Computed values

r2SCAN+rVV10 predicts that ZrS$_4$Cl$_6$ [P$\bar{1}$] has a splitting of the top two valence bands of 0.07 eV.
r2SCAN meta-GGA gives Ti$_2$YSi$_2$ [I4/mmm] a Si-site V$_{zz}$ of 1.85 ×10²¹ V/m² and an asymmetry parameter η of the Si EFG tensor of 0.11.
r2SCAN meta-GGA gives RaHfP$_2$O$_8$ [C2/m] a mean Bader basin volume V$_{Bader}$ of Ra of 29.6 Å3, a mean Bader basin volume V$_{Bader}$ of Hf of 9.8 Å3, a mean Bader basin volume V$_{Bader}$ of P of 2.8 Å3 and a mean Bader basin volume V$_{Bader}$ of O of 16.8 Å3.
r2SCAN meta-GGA predicts that AlMgSr [Pnma] has a resistivity–mean free path product along the worst axis of 31.8 ×10⁻¹⁶ Ω m².
r2SCAN+rVV10 predicts that La6PtTe5 [C2/m] has a mean Bader basin volume V$_{Bader}$ of La of 24.2 Å3, a mean Bader basin volume V$_{Bader}$ of Pt of 39.2 Å3 and a mean Bader basin volume V$_{Bader}$ of Te of 42.4 Å3.
r2SCAN meta-GGA gives In$_2$AgMg$_6$ [P$\bar{6}$2m] a PDOS(E$_F$) of silver 4d orbitals per eV per atom of Ag of 0.020, a PDOS(E$_F$) of indium 5s orbitals per eV per atom of In of 0.045 and a PDOS(E$_F$) of indium 5p orbitals per eV per atom of In of 0.68.
r2SCAN meta-GGA predicts that ZnPt$_3$Y$_2$Si$_4$ [P$\bar{4}$m2] has a resistivity–mean free path product along the worst axis of 39.6 ×10⁻¹⁶ Ω m².
r2SCAN meta-GGA predicts that CoMg$_2$Y [P$\bar{1}$] has a net spin moment of 0.00 μB per atom.
r2SCAN meta-GGA predicts that Ga$_4$LaCa$_3$ [P4/mmm] has a mean Bader basin volume V$_{Bader}$ of Ca of 14.8 Å3, a mean Bader basin volume V$_{Bader}$ of La of 25.1 Å3 and a mean Bader basin volume V$_{Bader}$ of Ga of 32.7 Å3.
r2SCAN meta-GGA gives Zn$_5$Rh$_6$Cr [Cmmm] (remark: metallic, and in good metals electrons carry most of the heat) a K/μ of 2.35, a longitudinal wave speed c$_L$ of 5.47 km s⁻¹, a transverse acoustic velocity of 2.85 km s⁻¹, a mean sound speed of 3.19 km s⁻¹, a Debye temperature T$_D$ of 401 K and a lower limit of lattice thermal conductivity of 1.1 W/(m·K).
r2SCAN meta-GGA gives alpha-Mo$_3$Eu$_2$O$_{12}$ an opposite-spin valence band edge below the VBM of 0.14 eV and an energy of the other spin channel's band edge above the conduction band minimum of 3.16 eV.
r2SCAN meta-GGA gives Li2ZnGeS4 [Pc] a K/μ of 2.03, a longitudinal wave speed c$_L$ of 5.08 km s⁻¹, a transverse acoustic velocity of 2.77 km s⁻¹, a mean sound speed of 3.09 km s⁻¹, a Debye temperature T$_D$ of 339 K and a lower limit of lattice thermal conductivity of 0.80 W/(m·K).